{"formula": "amorphous HfO2 with 6.7 OH per nm²", "case": "reaction Hf(NMe2)4 → HfC8H24N4(H)* (in which the surface's O-H bond parts, with what it took from the surface in brackets; Hf(NMe2)4 = tetrakis(dimethylamido)hafnium) at a full inhibitor layer of butanoic acid (bound by nPrCOOH + OH* → C4H7O2* + H2O; 5.0 per nm²), 1.19 nm² cell", "xc": "HSE06-D3(BJ)//r²SCAN+rVV10", "remark": "not checked against measurements; a product has no bond to the surface, and might desorb; a surface atom is drawn up, over an unknown barrier; one patch of a glass that a learned potential made", "reaction energy (from the separated reactants to the adsorbed products) [eV]": 2.62}